Computed values

Ga2AuSc2 [P4/mbm] by DFT (r2SCAN) → average Sc Bader charge 1.52 e, average Au Bader charge -1.45 e, average Ga Bader charge -0.79 e